Computed values

| Compound | Case | Method | Remark | Result |
|---|---|---|---|---|
| Si(100)-(2×1), with one F on each dimer atom | one impact of a neutral 75 eV Ar atom, incident along the normal, aimed at a point 0.1 Å from the highest atom, which is F, on a line that passes 0.11 Å from F 1.5 Å above the top and 0.60 Å from Si at the top, slab at 0 K | r²SCAN molecular dynamics | the slab is thin for this impact; one trajectory, not a mean | max. Ar depth relative to the highest host atom (positive below, negative above) -0.33 Å |
| bare MgO(100) | one impact of a neutral 15 eV Ar atom, incident along the normal, aimed at a point 0.1 Å from the highest atom, which is O, on a line that passes 0.09 Å from O at the top and 0.10 Å from Mg 2.1 Å below the top, slab at 0 K | r²SCAN molecular dynamics | one trajectory, not a mean | max. Ar depth relative to the highest host atom (positive below, negative above) -1.00 Å; closest-approach distance r_min of the projectile to any magnesium atom 2.32 Å; closest-approach distance r_min of the projectile to any oxygen atom 1.80 Å |